Simulation summary

| crystal | space group | functional | result |
|---|---|---|---|
| LaLuS₂ | P4/mmm | GGA-PBEsol | ρ × λ (directional average) 10.08 10⁻¹⁶ Ω m²; bulk resistivity × MFP, basal plane 10.23 10⁻¹⁶ Ω m²; ρλ along the c-axis 9.799 10⁻¹⁶ Ω m²; Poisson's ratio (Hill) 0.321 |
| CaLaSe₂ | P4/mmm | GGA-PBEsol | ρ × λ (directional average) 20.31 10⁻¹⁶ Ω m²; bulk resistivity × MFP, basal plane 19.46 10⁻¹⁶ Ω m²; ρλ along the c-axis 22.24 10⁻¹⁶ Ω m²; Poisson's ratio (Hill) 0.268; vL (polycrystal) 4.615 km/s; S-wave velocity of the polycrystalline material 2.599 km/s |
| MgZrRuRh | P4mm | GGA-PBEsol | ρ × λ (directional average) 12.81 10⁻¹⁶ Ω m²; bulk resistivity × MFP, basal plane 14.18 10⁻¹⁶ Ω m²; ρλ along the c-axis 10.74 10⁻¹⁶ Ω m²; Poisson's ratio (Hill) 0.299; vL (polycrystal) 5.468 km/s; S-wave velocity of the polycrystalline material 2.930 km/s |
| BaMgAuAg | R3m | GGA-PBEsol | ρ × λ (directional average) 15.06 10⁻¹⁶ Ω m²; bulk resistivity × MFP, basal plane 12.95 10⁻¹⁶ Ω m²; ρλ along the c-axis 22.32 10⁻¹⁶ Ω m²; Poisson's ratio (Hill) 0.295; vL (polycrystal) 3.068 km/s; S-wave velocity of the polycrystalline material 1.654 km/s |
| WRu₂Pt | P4/mmm | GGA-PBEsol | ρ × λ (directional average) 10.76 10⁻¹⁶ Ω m²; bulk resistivity × MFP, basal plane 10.09 10⁻¹⁶ Ω m²; ρλ along the c-axis 12.41 10⁻¹⁶ Ω m²; Poisson's ratio (Hill) 0.244; vL (polycrystal) 6.040 km/s; S-wave velocity of the polycrystalline material 3.517 km/s |
| PdCd₂ | I4/mcm | GGA-PBEsol | ρ × λ (directional average) 15.31 10⁻¹⁶ Ω m²; bulk resistivity × MFP, basal plane 12.35 10⁻¹⁶ Ω m²; ρλ along the c-axis 29.49 10⁻¹⁶ Ω m²; Poisson's ratio (Hill) 0.373 |
| HfTiMoZn | P4mm | GGA-PBEsol | ρ × λ (directional average) 9.579 10⁻¹⁶ Ω m²; bulk resistivity × MFP, basal plane 8.106 10⁻¹⁶ Ω m²; ρλ along the c-axis 15.05 10⁻¹⁶ Ω m²; Poisson's ratio (Hill) 0.350; vL (polycrystal) 4.526 km/s; S-wave velocity of the polycrystalline material 2.177 km/s |
| CaPd₂Sn | R3̄m | GGA-PBEsol | ρ × λ (directional average) 10.44 10⁻¹⁶ Ω m²; bulk resistivity × MFP, basal plane 8.990 10⁻¹⁶ Ω m²; ρλ along the c-axis 15.44 10⁻¹⁶ Ω m²; Poisson's ratio (Hill) 0.247; vL (polycrystal) 3.469 km/s; S-wave velocity of the polycrystalline material 2.011 km/s |